Simulation summary

low-density amorphous InGaZnO4 (4.75 g/cm³), In atom (neighbours O at 2.10, 2.12, 2.15, 2.16, 2.23 and 2.56 Å; nearest metal Ga at 3.09 Å; 2.56 Å from the defect) at interstitial H (charge +1; as a hydroxyl; nearest metals Zn at 2.5 Å, In at 2.6 Å, Zn at 2.6 Å, In at 2.8 Å and In at 3.0 Å) by LAK on r2SCAN geometries (remark: such values missed their lab check, which had only other elements; a learned potential made the glass) -> quadrupole coupling C_Q of ¹¹⁵In -187 MHz, field-gradient asymmetry η 0.38
In2O3 (amorphous), In atom (with a share of the trapped electrons; neighbours O at 2.07, 2.13 and 2.32 Å; nearest metal In at 2.99 Å; 2.37 Å from the defect) at an O vacancy holding one H (charge -1; as H on metal; the missing O was bonded to 3 In; nearest metals In at 2.1 Å, In at 2.4 Å, In at 2.5 Å, In at 3.2 Å and In at 3.6 Å) by HSE06 on r2SCAN geometries (remark: such values missed their lab check, which had only other elements; a learned potential made the glass; it may ionize in a larger cell; metals trap two of the electrons, and in HSE06 such forms are almost never as stable as charge +1; includes a lasting rearrangement of the glass) -> quadrupole coupling C_Q of ¹¹⁵In -405 MHz, field-gradient asymmetry η 0.61